* Cs2MgHg2Te4 (space group Ibam): r2SCAN+rVV10 volume 37.8 Å³ per atom